DFT results

Rh3Co13 (Cmm2) by DFT (PBEsol) → lattice constant a 5.061 Å, lattice constant b 8.056 Å, lattice constant c 8.675 Å, density 10.09 g/cm³, mean distance to the nearest neighbour 2.447 Å